Computed values

Task: estimate the HSE06-D3(BJ)//r2SCAN+rVV10 with a ωB97M-V cluster correction result for the reaction O-H* + BCl3 + NH3 → O-BCl2* + NH3·HCl (first ligand exchange) on α-cristobalite SiO$_{2}$(101) at a hydroxyl coverage of 4.9 nm⁻² (one OH per silanol Si) (lateral cell size 1.63 nm²) (remark: r2SCAN+rVV10 missed its lab check on barriers; a higher saddle may lie on the way; the saddle covers only a later part of the step).
Answer: ΔE‡ from the start of the reaction path 0.19 eV and transition-state energy relative to the separated reactants -2.29 eV

Task: estimate the RPBE//r2SCAN+rVV10 result for the etch step (*N)3SiF + HF(g) → (*N)2SiF2 + *NH (HF breaking the Si-N back bond, with a neighbouring group of the surface as the proton's relay) on a-Si$_{3}$N$_{4}$ (NH$_{2}$ areal density = 4.3 nm⁻², NH areal density = 4.3 nm⁻²) (at the Si atom initially bonded to one F (1.60 Å) and three N (1.73, 1.76, 1.78 Å), 1.78 Å bond cleaved, 1.16 nm² surface cell) (remark: r2SCAN+rVV10 missed its lab check on barriers; a higher saddle may lie on the way; its edge-sharing tetrahedra may be unusually reactive; one patch of a glass that a learned potential made; one site of one small amorphous model; the surface is metastable, as it has a lower form).
Answer: E$_{act}$ (adsorbed reactants → TS) 1.60 eV, transition-state energy relative to the separated reactants 1.12 eV and activation energy of the reverse reaction 2.69 eV

Q: What does HSE06-D3(BJ)//r2SCAN+rVV10 with a CCSD(T) cluster correction give for the etch step (*Si)3Si(OH) + HF(g) → (*Si)2SiF(OH) + *SiH (HF breaking the Si-Si back bond) on OH-terminated Si(111) (one OH per top-layer Si) (1.15 nm² slab model) (remark: r2SCAN+rVV10 missed its lab check on barriers)?
A: The E$_{act}$ (adsorbed reactants → TS) is 2.13 eV, the transition-state energy relative to the separated reactants is 1.46 eV and the activation energy of the reverse reaction is 2.15 eV.

Q: What does r2SCAN+rVV10 give for the reaction GeCl2(g) + H* → GeHCl2* (insertion in a surface bond) at a surface Ge atom on H-passivated Ge(001)-(2×1) (lateral cell area of 2.56 nm²) (remark: not checked against measurements)?
A: The barrier height referenced to the adsorbed state is 1.19 eV, the transition-state energy relative to the separated reactants is 0.45 eV, the reverse reaction barrier is 1.61 eV and the E$_{a}$,overall (largest energy increase from any state to a later one) is 1.19 eV.

Task: estimate the RPBE//r2SCAN+rVV10 result for the ligand transfer F* + AlH(CH3)2 → H* + AlF(CH3)2, which hands H to a top Al atom (originally bonded to 3 O and 3 F) on fluorinated α-Al2O3(0001), with 15.3 F per nm² (1.37 nm² cell) (remark: r2SCAN+rVV10 missed its lab check on barriers; a lower path may exist).
Answer: E(TS) − E(adsorbed state) 1.84 eV, transition-state energy relative to the separated reactants 2.07 eV, reverse reaction barrier with the products still adsorbed 1.95 eV and overall barrier including desorption (largest rise from any state to a later one) 2.07 eV

Q: What does RPBE//r2SCAN+rVV10 give for the etch step (*GeH)(*Si)2Si(OH) + HF(g) + H2O(g) → (*GeH)(*Si)2SiF + H2O(g) + H2O(g) (HF replacing OH, with H2O as the proton's relay) on Si0.5Ge0.5(100), with OH on each dimer's Si and H on its Ge, on alternate sides of the row (at the Si that starts bonded to O at 1.66, Si at 2.35, Si at 2.36 and Ge at 2.47 Å, whose 1.66 Å bond breaks, 1.22 nm² cell) (remark: r2SCAN+rVV10 missed its lab check on barriers; one random arrangement of the alloy; the saddle covers only part of the step)?
A: The E$_{act}$ (adsorbed reactants → TS) is 0.91 eV, the transition-state energy relative to the separated reactants is 0.32 eV, the E(TS) − E(adsorbed products) is 0.83 eV and the overall energy barrier (largest increase from any state to a subsequent one, including desorption) is 0.91 eV.